DFT results

Calculations on the reaction Si-N + HF → Si-F + H-N of one molecule with one Si-N bond in silicon-rich amorphous SiN:H containing 13 at.% hydrogen (modeled as Si52N56H16) (at one 1.75 Å bond selected for its low-energy transition state, attacked Si coordinated to 3 N and 1 Si, leaving N to 3 Si at 113° and 116° to that bond) with r²SCAN+rVV10 (remark: this method missed its lab check on reaction energies; the glass is a bond-switching model; the attacked bond doesn't fully break) yield a ΔG of reaction at 25 °C, 1 bar per gas of -0.36 eV, a ΔG of reaction at 400 °C, 1 bar per gas of 0.22 eV and a ΔG of reaction at 900 °C, 1 bar per gas of 0.97 eV.
With transition-state theory on optB88-vdW//r²SCAN+rVV10, we obtain for the reaction OH* + BuSH → SBu* + H2O (BuSH = butanethiol) on hydroxylated monoclinic ZrO2(-111), with 4.5 bridging OH per nm² (1.33 nm² cell, gas at 10 Pa) (remark: r2SCAN+rVV10 missed its lab check on sticking probabilities; includes a rearrangement of the surface; no saddle was found) a log10 of net reaction events per site per second at 150 °C, disregarding competing reactions of 4.1, a log10 of net reaction events per site per second at 250 °C, disregarding competing reactions of 3.9, a log10 of net reaction events per site per second at 350 °C, disregarding competing reactions of 3.7 and a log10 of net reaction events per site per second at 450 °C, disregarding competing reactions of 3.6.